{"compound": "orthorhombic TaRuSi", "space_group": "Cmcm", "method": "PBEsol", "compression modulus [GPa]": 254}
{"compound": "spinel silicon nitride", "system": "uniaxially strained by +4.5% along [111]", "method": "PET-OMat-S (machine-learned potential)", "strain-induced change in total energy [meV atom⁻¹]": 35.61, "σ_uniaxial (tensile > 0) [GPa]": 29.16}
{"compound": "Cd6TeSe5", "space_group": "P31m", "method": "r2SCAN", "density [g cm⁻³]": 5.546, "average nearest-neighbour interatomic distance [Å]": 2.670, "lattice constant a [Å]": 7.599, "c [Å]": 7.165, "average distance from Se to its 4 nearest neighbors [Å]": 2.662, "average distance from Te to its 4 nearest neighbors [Å]": 2.818}
{"compound": "rhombohedral In2Ga2N3Sb", "space_group": "R3m", "method": "r2SCAN", "lattice constant a [Å]": 3.587, "c [Å]": 37.15, "density [g cm⁻³]": 6.411, "average nearest-neighbour interatomic distance [Å]": 2.135, "shortest Ga–X distance (X in the first shell) [Å]": 1.900, "maximum first-shell bond length around gallium [Å]": 2.119}
{"compound": "trigonal KNaAsH", "space_group": "P3m1", "method": "HISS", "computed electronic band gap [eV]": 1.71}
{"compound": "triclinic Hg2PI2", "space_group": "P-1", "method": "PET-OMat-S+D3(BJ) (machine-learned potential)", "compression modulus [GPa]": 16}
{"compound": "tetragonal TiZr2", "space_group": "I4/mmm", "system": "using the HfZr2 cell parameters", "method": "PBEsol", "bulk resistivity × MFP, basal plane [10⁻¹⁶ Ω m²]": 6.243, "c-axis resistivity scaling figure of merit (ρ_0λ) [10⁻¹⁶ Ω m²]": 10.63}
{"compound": "cubic CdLaAuGa", "space_group": "F-43m", "method": "MS-PBEl", "remark": "doubtful", "average v_F [10⁵ m/s]": 8.773}
{"compound": "trigonal Ga3NPSb", "space_group": "P3m1", "system": "sheared by +0.75% between the [0001] and [11-20] axes", "method": "PBEsol", "lowest zone-center optical phonon frequency (negative if imaginary) [1/cm]": 44.46}
{"compound": "rhombohedral Na2SrSnCl6", "space_group": "R3", "method": "PBEsol+D3", "remark": "doubtful: it relaxed to a cell whose proportions differ from the given one's by over 8%", "elastic Debye temperature θ_D [K]": 169.0}
{"compound": "NaGaH", "space_group": "R-3m", "method": "r2SCAN", "mean atomic volume [A^3/atom]": 17.0}
{"compound": "tetragonal Rb2CrF5", "space_group": "P4/mmm", "system": "+4.5% (001) biaxial strain", "method": "r2SCAN", "net magnetic moment μ [Bohr magnetons per atom]": 0.00}